Calculated properties

Formula	Symmetry	Functional	Volume per atom [Å³ per atom]
cubic LaCd2	Fd-3m	OFR2	25